Computed values

When an O atom (neighbours Ga at 1.92 Å (which has 4 O), Zn at 1.97 Å (4 O), Zn at 2.04 Å (3 O), In at 2.17 Å (5 O); 3.02 Å from the defect) at an O vacancy with one H 2.6 Å away (charge 0; as H on metal; the missing O was bonded to 1 Ga and 3 Zn; the metals nearest to the vacant site are Ga at 2.0 Å, Zn at 2.3 Å, Zn at 2.6 Å, Zn at 2.8 Å and Zn at 3.3 Å) in low-density non-crystalline InGaZnO4 (mass density 5.53 g/cm³) is calculated with r²SCAN (remark: a learned potential made the glass; the structure isn't a minimum in HSE06; it may ionize in a larger cell; this form is never the stable one in HSE06), the net s spin on the atom (in its PAW sphere) is 0.010 electrons and the net p spin on the atom (in its PAW sphere) is 0.036 electrons.
When an O atom (neighbours Ga at 1.83 Å (which has 3 O), Ga at 1.95 Å (5 O), In at 2.23 Å (6 O); 2.86 Å from the defect) at an O vacancy (charge +1; the missing O was bonded to 2 In and 1 Ga; nearest metals Ga at 1.8 Å, In at 2.1 Å, In at 2.3 Å, In at 3.2 Å and Ga at 3.3 Å) in a-InGaO (In:Ga = 2:1) is calculated with LAK on r2SCAN geometries (remark: a learned potential made the glass; the structure isn't a minimum in HSE06; it may ionize in a larger cell; this form is never the stable one in HSE06), the net s spin on the atom (in its PAW sphere) is 0.007 electrons and the net p spin on the atom (in its PAW sphere) is 0.058 electrons.
When a Ga atom (neighbours O at 1.83, 1.84 and 1.87 Å; nearest metal Ga at 2.71 Å; 1.72 Å from the defect) with the most spin in its sphere at an O vacancy (charge +1; the missing O was bonded to 2 Ga and 1 Zn; nearest metals Ga at 1.7 Å, Ga at 1.7 Å, Zn at 2.1 Å, Zn at 3.6 Å and Zn at 3.8 Å) in a-GaZnO (Ga:Zn = 2:1) is calculated with LAK on r2SCAN geometries (remark: a learned potential made the glass; this form is never the stable one in HSE06), the net s spin on the atom (in its PAW sphere) is 0.064 electrons, the net p spin on the atom (in its PAW sphere) is 0.087 electrons and the net d spin on the atom (in its PAW sphere) is 0.006 electrons.
When a Ga atom (neighbours O at 1.82, 1.86 and 1.87 Å; nearest metal Ga at 3.13 Å; 1.76 Å from the defect) with the most spin in its sphere at an O vacancy with one H 2.3 Å away (charge 0; as H on metal; the missing O was bonded to 3 Ga; the metals nearest to the vacant site are Ga at 1.8 Å, Ga at 2.0 Å, Ga at 2.2 Å, Ga at 3.1 Å and Zn at 3.4 Å) in amorphous Ga-Zn oxide (Ga:Zn = 5:1) is calculated with LAK on r2SCAN geometries (remark: a learned potential made the glass; this form is never the stable one in HSE06), the net s spin on the atom (in its PAW sphere) is 0.103 electrons, the net p spin on the atom (in its PAW sphere) is 0.116 electrons and the net d spin on the atom (in its PAW sphere) is 0.004 electrons.
We ran LAK on r2SCAN geometries on an In atom (neighbours O at 2.17, 2.17, 2.17, 2.21, 2.22 and 2.35 Å; nearest metal Zn at 2.94 Å; 4.78 Å from the defect) at an O vacancy holding one H (charge 0; as H on metal; the missing O was bonded to 1 In, 1 Ga and 2 Zn; nearest metals Zn at 1.8 Å, Ga at 1.9 Å, Zn at 2.1 Å, In at 2.6 Å and Zn at 3.3 Å) in amorphous In-Ga-Zn oxide (In:Ga:Zn = 4:2:3) (remark: a learned potential made the glass; it may ionize in a larger cell; this form is never the stable one in HSE06) and found that its net s spin on the atom (in its PAW sphere) is 0.007 electrons, its net p spin on the atom (in its PAW sphere) is 0.002 electrons and its net d spin on the atom (in its PAW sphere) is 0.000 electrons.
We ran HSE06 on r2SCAN geometries on a Ga atom (neighbours O at 1.82, 1.86 and 1.93 Å; nearest metal Zn at 2.57 Å; 1.89 Å from the defect) with the most spin in its sphere at an O vacancy holding one H (charge 0; as H on metal; the missing O was bonded to 1 Ga and 2 Zn; nearest metals Zn at 1.6 Å, Ga at 1.9 Å, Zn at 1.9 Å, Zn at 3.1 Å and Zn at 3.5 Å) in a-GaZnO (Ga:Zn = 1:5) (remark: a learned potential made the glass; it may ionize in a larger cell; this form is never the stable one in HSE06) and found that its net s spin on the atom (in its PAW sphere) is 0.113 electrons, its net p spin on the atom (in its PAW sphere) is 0.121 electrons and its net d spin on the atom (in its PAW sphere) is 0.015 electrons.
When a Ga atom (neighbours O at 1.82, 1.84 and 1.88 Å; nearest metal Zn at 2.64 Å; 2.6 Å from the defect) with the most spin in its sphere at an O vacancy holding one H (charge 0; as H on metal; the missing O was bonded to 2 Ga and 2 Zn; nearest metals Ga at 1.8 Å, Zn at 1.8 Å, Zn at 2.5 Å, Ga at 2.6 Å and Zn at 3.3 Å) in a-InGaZnO (In:Ga:Zn = 1:1:4) is calculated with HSE06 on r2SCAN geometries (remark: a learned potential made the glass; it may ionize in a larger cell; this form is never the stable one in HSE06), the net s spin on the atom (in its PAW sphere) is 0.080 electrons, the net p spin on the atom (in its PAW sphere) is 0.096 electrons and the net d spin on the atom (in its PAW sphere) is 0.018 electrons.
We ran HSE06 on r2SCAN geometries on an O atom (neighbours Zn at 1.97 Å (which has 4 O), In at 2.22 Å (4 O), In at 2.26 Å (5 O), In at 2.30 Å (5 O); 4.16 Å from the defect) at an O vacancy holding one H (charge 0; as H on metal; the missing O was bonded to 3 In; nearest metals In at 2.0 Å, In at 2.3 Å, Zn at 2.8 Å, In at 2.8 Å and Zn at 3.2 Å) in a-InZnO (In:Zn = 1:1) (remark: a learned potential made the glass; it may ionize in a larger cell; this form is never the stable one in HSE06) and found that its net s spin on the atom (in its PAW sphere) is 0.012 electrons and its net p spin on the atom (in its PAW sphere) is 0.064 electrons.